Calculated properties

| Crystal | Space group | Theory | Remark | Formation energy [eV per atom] | experiment |
|---|---|---|---|---|---|
| NdLaTe6 | Amm2 | PET-OMat-S (machine-learned potential) | doubtful: it includes the strain energy of another functional's geometry | -1.0 | - |
| HgZn3TeSe3 | Cm | r²SCAN | - | -0.6 | - |
| Sc₅Ga₃O₁₂ | R3, no. 146 | MACE-MPA-0 (machine-learned potential) | - | -3.0 | - |
| zinc-blende TiC | F-43m | GGA-PBE | - | -0.2 | TiC (Fm-3m): formation enthalpy = -183.4 kJ/mol (298 K) |